With r2SCAN meta-GGA, we obtain for polar orthorhombic (Pca21) Hf0.5Zr0.5O2 with Gd on 12.5% of the cation sites and Ta on 12.5% of the cation sites (stress-free, one quasi-random Hf12Zr12Gd4Ta4O64 cell, uniform polarization reversal through the tetragonal structure) (remark: not checked against measurements) an energy barrier for polarization reversal of 33.2 meV per formula unit, an energy of the polarization-reversed state with respect to the starting state, for a fixed dopant arrangement of -4.9 meV per formula unit and a Psp (half the switching charge along c) of 49.7 μC cm⁻². With DFT-LDA, we obtain for Pca2₁ Hf0.5Zr0.5O2 with 6.25% Al on cation sites, compensated by vacancies on 1.56% of O sites ((001) film at 0% biaxial strain, one quasi-random Hf15Zr15Al2O63 cell, uniform polarization reversal with oxygen crossing the cation planes, through Pbcm) (remark: not checked against measurements) an energy barrier for polarization reversal of 139.8 meV per formula unit, an energy of the polarization-reversed state with respect to the starting state, for a fixed dopant arrangement of 11.7 meV per formula unit and a Psp (half the switching charge along c) of 71.0 μC cm⁻². Calculations on Sc-doped wurtzite GaN with Sc on 41.7% of cation sites ((0001) film at -1% biaxial strain, one quasi-random Ga28Sc20N48 cell, lowest unconstrained path found for polarization reversal in 48 formula units) with DFT-LDA (remark: not checked against measurements) yield an energy barrier for polarization reversal of 78.5 meV per formula unit. With HSE06 on r2SCAN+rVV10 geometries, we obtain for Hf0.5Zr0.5O2:Ce (Pca2₁, Ce on 9.38% of cation sites) (stress-free, one quasi-random Zr15Hf14Ce3O64 cell, uniform polarization reversal through the tetragonal structure) (remark: not checked against measurements) an energy barrier for polarization reversal of 41.8 meV per formula unit. Calculations on HfO2:Si (Pca2₁, Si on 6.25% of cation sites) (stress-free, one quasi-random Hf30Si2O64 cell, uniform polarization reversal with the polar and spacer layers swapping roles) with HSE06 on r2SCAN+rVV10 geometries (remark: not checked against measurements; may be too low, as this method's own top may lie elsewhere) yield an energy barrier for polarization reversal of 5.6 meV per formula unit. Calculations on wurtzite GaN with Zn on 8.33% of the cation sites and Si on 8.33% of the cation sites (stress-free, one quasi-random Ga40Zn4Si4N48 cell, uniform polarization reversal through the layered hexagonal structure) with r2SCAN+rVV10 (remark: not checked against measurements) yield an energy barrier for polarization reversal of 461.7 meV per formula unit, an energy of the polarization-reversed state with respect to the starting state, for a fixed dopant arrangement of 0.7 meV per formula unit and a Psp (half the switching charge along c) of 135.7 μC cm⁻². With DFT (PBEsol), we obtain for Al–Y co-doped polar o-phase Hf0.5Zr0.5O2 (Pca2_1) with Al on 3.12% and Y on 3.12% of cation sites, compensated by vacancies on 1.56% of O sites (stress-free, one quasi-random Hf15Zr15AlYO63 cell, uniform polarization reversal with oxygen crossing the cation planes, through Pbcm) (remark: not checked against measurements) an energy barrier for polarization reversal of 135.8 meV per formula unit, an energy of the polarization-reversed state with respect to the starting state, for a fixed dopant arrangement of 0.1 meV per formula unit and a Psp (half the switching charge along c) of 69.8 μC cm⁻². With DFT (PBEsol), we obtain for In-doped wurtzite AlN with In on 8.33% of cation sites ((0001) film at +1% biaxial strain, one quasi-random Al44In4N48 cell, uniform polarization reversal through the layered hexagonal structure) (remark: not checked against measurements) an energy barrier for polarization reversal of 363.0 meV per formula unit, an energy of the polarization-reversed state with respect to the starting state, for a fixed dopant arrangement of 0.0 meV per formula unit and a Psp (half the switching charge along c) of 126.9 μC cm⁻². Calculations on ZrO2:Sn (Pca2₁, Sn on 18.8% of cation sites) (stress-free, one quasi-random Zr26Sn6O64 cell, uniform polarization reversal with the polar and spacer layers swapping roles) with DFT (PBEsol) (remark: not checked against measurements) yield an energy barrier for polarization reversal of 40.0 meV per formula unit, an energy of the polarization-reversed state with respect to the starting state, for a fixed dopant arrangement of -3.4 meV per formula unit and a Psp (half the switching charge along c) of 44.6 μC cm⁻². With HSE06 on r2SCAN+rVV10 geometries, we obtain for Pca2₁ HfO2 with 6.25% Mn on cation sites, compensated by vacancies on 3.12% of O sites (stress-free, one quasi-random Hf30Mn2O62 cell, lowest unconstrained path found for polarization reversal in 32 formula units) (remark: not checked against measurements) an energy barrier for polarization reversal of 41.1 meV per formula unit. With HSE06 on r2SCAN+rVV10 geometries, we obtain for ZrO2:Ge (Pca2₁, Ge on 6.25% of cation sites) (stress-free, one quasi-random Zr30Ge2O64 cell, uniform polarization reversal with oxygen crossing the cation planes, through Pbcm) (remark: not checked against measurements) an energy barrier for polarization reversal of 183.6 meV per formula unit. Calculations on ZrO2:Ce (Pca2₁, Ce on 6.25% of cation sites) ((001) film at -1% biaxial strain, one quasi-random Zr30Ce2O64 cell, uniform polarization reversal with oxygen crossing the cation planes, through Pbcm) with r2SCAN meta-GGA (remark: not checked against measurements) yield an energy barrier for polarization reversal of 139.4 meV per formula unit, an energy of the polarization-reversed state with respect to the starting state, for a fixed dopant arrangement of -0.1 meV per formula unit and a Psp (half the switching charge along c) of 68.6 μC cm⁻².